First-principles data

HSE06 gives trigonal CsAgIn₂Te₄ (P3₁21, No. 152) a calculated Eg of 0.9 eV.

r2SCAN0 predicts that trigonal CaRe₂O₈ (P3̄, No. 147) has a calculated smallest valence-to-conduction band separation at the same k-point of 7.01 eV, a theoretical density of 4.97 g/cm^3 and a decomposition energy ΔEd (compound minus competing phases) of -163 meV/atom. Experiment gives CaRe2O8 (phase not stated) a density of 4.94 g/cm³.

r²SCAN predicts that monoclinic Nb₂VMo₂ReAl₂ (C2, No. 5) has a G-modulus of 114 GPa and a Young modulus of 291 GPa.

r²SCAN gives tetragonal BaCaSi₄(110) surface (I4̄m2, No. 119) a WF of 3.2 eV.

HSE06 predicts that Mg2SnGeSb4 (I-4) has a net magnetic moment μ of 0.0 μ_B/atom.

r2SCAN+rVV10 gives rhombohedral ZnPdO₃(112̄0) surface (R3c, No. 161) a VBM depth below vacuum of 6.7 eV.

r2SCAN+U gives K3Ni2SbO6 (P6322) an average volume per atom of 13 A^3/atom.

DD-r2SCANH with spin-orbit coupling predicts that trigonal GeSi₂O₆ (P3₂, No. 145) has a minimum direct energy gap less the fundamental gap with the dielectric-dependent hybrid DD-r²SCANH of 0.00 eV.

r2SCAN+rVV10 predicts that trigonal NaSbSe₂ (P3₁12, No. 151) has an average volume per atom of 25 A^3/atom.

r²SCAN predicts that ScIn3S6 (R3) has an enthalpy of formation of -1.1 eV atom⁻¹.

r²SCAN gives Be3AlTi4N7 (P3m1) an average volume per atom of 9 A^3/atom.

r²SCAN predicts that tetragonal YZrPd₆ (P4/mmm, No. 123) has an average volume per atom of 17 A^3/atom.

r²SCAN predicts that hexagonal TiWC₂ (P6₃/mmc, No. 194) has a bulk elastic modulus of 333 GPa.

r2SCAN, for the best-conducting or the mean polarisation gives tetragonal NbNF (P4/mmm, No. 123) a ħω_p of the lowest plasmon (most conductive polarisation or polarisation average) of 2.69 eV.

r2SCAN+rVV10 predicts that cubic Tl₃NbSe₄ (I4̄3m, No. 217) has an enthalpy of formation of -0.7 eV atom⁻¹.

r²SCAN gives monoclinic AgCuSiTe₃ (Cc, No. 9) an average volume per atom of 28 A^3/atom.